Simulation summary

At the DFT-r2SCAN level, LaZn13 in Fm-3c shows a net magnetization of 0.0 μB/atom. According to DFT-r2SCAN, Au₄Ge₄Y₃ in Immm has a net magnetization of 0.0 μB/atom. According to r2SCAN+U+rVV10, BaCrF₅Rb in I4/mmm has a net magnetization of 0.0 μB/atom. According to r2SCAN+rVV10, Cu₂F₇Tl in Imma has a net magnetization of 0.0 μB/atom. According to r2SCAN+rVV10, C₈O₂Ta₅Ti₄ in P3̄m1 has a net magnetization of 0.0 μB/atom. At the DFT-r2SCAN level, Ca₂Pd₄Zn₁₃ in R3m shows a net magnetization of 0.0 μB/atom. At the DFT-PBE level, AsIn₂PSr in P3̄m1 shows a net magnetization of 0.0 μB/atom. At the r2SCAN+rVV10 level, AsGaGe₂ in R3m shows a net magnetization of 0.0 μB/atom.